Calculated properties

Ga6P2AsSb3 (space group P3m1), uniaxial [0001] strain of +2.4% | DFT (PBEsol) | lowest zone-center optical phonon frequency (negative if imaginary) 32.60 1/cm
Y6InBiO2 (space group Fm-3m), uniaxial [110] strain of +0.5% | r2SCAN meta-GGA | lowest zone-center optical phonon frequency (negative if imaginary) 61.65 1/cm
HfIr (space group P4/mmm) | PBEsol+SOC | lowest zone-center optical phonon frequency (negative if imaginary) 128.2 1/cm
K2S2O5 (space group P2_1/m) | PET-MAD-S 1.6+D3(BJ) (machine-learned potential) | lowest zone-center optical phonon frequency (negative if imaginary) 58.18 1/cm
WMo8 (space group I4/mmm), biaxially strained by +1.2% in the (100) plane | r2SCAN meta-GGA | lowest zone-center optical phonon frequency (negative if imaginary) 120.8 1/cm
Pd3In (space group Pm-3m), biaxially strained by -1.5% in the (111) plane | r2SCAN meta-GGA | lowest zone-center optical phonon frequency (negative if imaginary) 119.6 1/cm
Ni3Si (space group Pm-3m), -1% uniaxial strain along [110] | r2SCAN meta-GGA | lowest zone-center optical phonon frequency (negative if imaginary) 211.5 1/cm
V4In3 (space group P6/mmm) | DFT (PBEsol) (remark: not the ground state; doubtful) | lowest zone-center optical phonon frequency (negative if imaginary) 15.87 1/cm